Computed values

At the TASK level, a nitrogen dangling bond with two Si neighbours and one Ga neighbour plus an added F atom, near the interface of Si₃N₄ grown on the polar faces of GaN (interface 1, GaN (0001) (Ga face)/amorphous Si₃N₄, d = 1.1 Å into the Si₃N₄) (remark: one site in one model; one charge is only metastable; the glass itself may hold the carrier; a lower structure may be missing; the passivant doesn't stay bonded at the defect; the defect moves or rebonds away from this site; a nearby site is lower; a lower state of another sort isn't counted; the same calculation in HSE06 missed its lab check) shows a 0/-1 trap level above the GaN valence band edge of -0.27 eV.